Q: What does DFT-HSE06 give for InPt₂CdBa in F222, no. 22?
A: The atomic volume is 24.2 Å³ per atom.

Task: estimate the EV93 result for Y₂Se₃ in C2/m, no. 12 ((001) plane strained biaxially by -3%).
Answer: calculated energy band gap 1.39 eV

Q: What does MACE-MPA-0 (machine-learned potential) give for Ag2ZnSiS2Se2 in C2?
A: The atomic volume is 23.2 Å³ per atom.

Task: estimate the DFT-PBEsol result for Ag₂MgGeS₄ in I4̄2m, no. 121.
Answer: ΔEf -0.54 eV atom⁻¹

Task: estimate the SevenNet-0 (machine-learned potential) result for CoTa₂P in Amm2, no. 38 (remark: doubtful: it relaxed to a cell whose proportions differ from the given one's by over 8%).
Answer: lowest zone-center optical phonon frequency (negative if imaginary) 80.35 cm-1

Task: estimate the optPBE-vdW result for Ir₂EuBaGe₆ in Amm2, no. 38.
Answer: average DOS within approximately ±0.2 eV of the Fermi level 0.725 states/eV per atom, spin polarization near EF 45.51 % and largest atomic spin magnetic moment 6.512 μB

Task: estimate the Stillinger-Weber (force field) result for Cd3HgTe4 in Pmm2.
Answer: lowest zone-center optical phonon frequency (negative if imaginary) 46.15 cm-1

Task: estimate the DFT (LDA) result for RhNaF₆ in R3̄, no. 148.
Answer: average DOS within approximately ±0.2 eV of the Fermi level 0.864 states/eV per atom, spin polarization near EF -99.91 % and largest atomic spin magnetic moment 1.175 μB

Q: What does LAK give for ordered Mg₀.₇₅Zn₀.₂₅Se in R3̄m, no. 166?
A: The hole conductivity effective mass (directional harmonic mean) is 0.644 m₀.

Task: estimate the PBEsol+SOC result for FeCu2Sn4 in I4/mmm.
Answer: average DOS within approximately ±0.2 eV of the Fermi level 0.480 states/eV per atom

Q: What does PBEsol+DMFT give for InAgNi in Imma, no. 74?
A: The calculated energy band gap is 0.00 eV.

Q: What does DFT (LDA) give for Zn₃S₂Te in I4̄m2, no. 119 (remark: without LO-TO splitting)?
A: The highest phonon wavenumber at q = 0 (without LO–TO splitting) is 331 cm-1.

Task: estimate the DFT-PBEsol result for Ti2TaCu3 in P2/m.
Answer: lowest zone-center optical phonon frequency (negative if imaginary) 86.54 cm-1, electron-phonon coupling strength λ 0.752 and average distance an electron travels between collisions at 300 K 2.845 nm

Q: What does PET-MAD-S 1.6 (machine-learned potential) give for Al₄RuZr₅ in P4/mmm, no. 123?
A: The C44 is 75.59 GPa, the νH is 0.286, the vL (polycrystal) is 5.567 km/s, the vt (polycrystal) is 3.050 km/s and the elastic Debye temperature θD is 379.9 K.

Task: estimate the PET-MAD-S 1.6 (machine-learned potential) result for CuLa₃GeSe₇ in P6₃, no. 173.
Answer: highest zone-center phonon frequency of the computed cell 290.5 cm-1

Q: What does BEEF-vdW give for Ag₂MgSiS₄ in I4̄, no. 82?
A: The hole conductivity effective mass (directional harmonic mean) is 1.184 m₀.

Q: What does HSE06+BSE give for Al₂GaP₃ in P3m1, no. 156 ((0001) plane strained biaxially by -3.6%)?
A: The refractive index at λ = 589 nm from the Bethe–Salpeter equation is 3.214.

Task: estimate the DFT-PBEsol result for Al₃CoRh₂Ti₃ in P6̄2m, no. 189.
Answer: calculated energy band gap 0.00 eV

Q: What does DFT-PBEsol give for IrAuSe₂ in R3̄m, no. 166?
A: The hole conductivity effective mass (directional harmonic mean) is 0.662 m₀, the arithmetic mean of the Voigt and Reuss shear moduli is 28.98 GPa, the Young's modulus (Voigt–Reuss–Hill average) is 79.83 GPa, the C11 is 139.1 GPa and the C12 is 62.67 GPa.

Q: What does DFT-PBEsol give for MoSc₂N₄ in Fddd, no. 70?
A: The effective mass of electrons is 0.35 m₀.

Q: What does PET-MAD-S 1.6 (machine-learned potential) give for ordered CuIn₀.₅Ga₀.₅Te₂ in I4̄2m, no. 121 (+1.5% biaxial strain in (001), no Poisson relaxation) (remark: without LO-TO splitting)?
A: The highest phonon wavenumber at q = 0 (without LO–TO splitting) is 202 cm-1.

Task: estimate the DFT-r2SCAN result for TiO2(B) in C2/m (+1% uniaxial strain along [010]).
Answer: strain-induced change in total energy 0.932 meV per atom and uniaxial stress (+ tensile, − compressive) 2.507 GPa

Q: What does DFT-HSE06 give for ordered CdBeS₀.₅Te₁.₅ in P3m1, no. 156?
A: The calculated minimum direct energy gap is 1.226 eV and the hole conductivity effective mass (directional harmonic mean) is 0.343 m₀.

Q: What does DFT (LDA) give for ZnBeS₂ in Pmc2₁, no. 26 (remark: doubtful: it includes the strain energy of another functional's geometry)?
A: The ΔEf is -1.02 eV atom⁻¹.

Task: estimate the DFT-r2SCAN result for ordered In₀.₅Al₀.₅N in P3m1, no. 156.
Answer: atomic volume 12.9 Å³ per atom

Q: What does SevenNet-0 (machine-learned potential) give for Al₄NbZr in P6/mmm, no. 191 (remark: doubtful: the cell is unstable against strain in DFT)?
A: The arithmetic mean of the Voigt and Reuss shear moduli is 34.08 GPa, the Young's modulus (Voigt–Reuss–Hill average) is 92.99 GPa, the C11 is 175.6 GPa, the C12 is 104.0 GPa, the C13 is 90.61 GPa and the C33 is 127.6 GPa.

Task: estimate the DFT-HSE06 result for Mo₃V₄ in R3̄m, no. 166.
Answer: average DOS within approximately ±0.2 eV of the Fermi level 0.724 states/eV per atom

Q: What does DFT-HSE06 give for Zr₂Hf₂Sc in C2/m, no. 12?
A: The atomic volume is 23.4 Å³ per atom.

Q: What does PBEsol+SOC give for VS2 in R-3m (-1.6% biaxial strain in the (0001) plane)?
A: The average DOS within approximately ±0.2 eV of the Fermi level is 0.692 states/eV per atom.

Q: What does DFT-PBEsol give for ordered Cs₀.₅Rb₂.₅CO₃F in Pm, no. 6?
A: The effective mass of electrons is 0.53 m₀.

Q: What does DFT-HSE06 give for ordered BeZn₁.₅Cd₀.₅SeSTe in P1, no. 1?
A: The vt (polycrystal) is 2.497 km/s and the elastic Debye temperature θD is 293.7 K.

Q: What does SevenNet-0 (machine-learned potential) give for VTiGe in P4/nmm, no. 129?
A: The C11 is 132.3 GPa, the C12 is 136.8 GPa, the C13 is 112.4 GPa, the C33 is 218.2 GPa and the C44 is 43.34 GPa.